Computed values

| compound | symmetry | system | theory | calculated minimum direct band gap [eV] |
|---|---|---|---|---|
| Cd3PBrI2 | Pm | - | DSH | 2.859 |
| LuCsSeTe | R3m | - | MS-B86bl | 2.354 |
| Na4K3RbS4 | I4mm | [100]–[001] shear strain: +5.4% | SCAN0 | 4.489 |
| In5P4Sb | I-4m2 | ε_biax = -3% in the (001) plane | hybrid DFT (HSE06) | 0.705 |